Calculated properties

Compound; Space group; System; Theory; Remark; ²⁷Al isotropic hyperfine coupling constant [MHz]; Axial part b of the aluminum-27 hyperfine interaction (A∥ = A_iso + 2b) [MHz]
wurtzite AlN; P63mc; Ru on Al's site, charge -2, spin 3/2, about C3v symmetry, nucleus: Al with 4 N at 1.87 to 1.91 Å, 5.26 Å from the atom with the most spin, mean of 6 alike; PBEsol on HSE06 geometries; the isotropic part lacks core polarization; 2.21; 0.22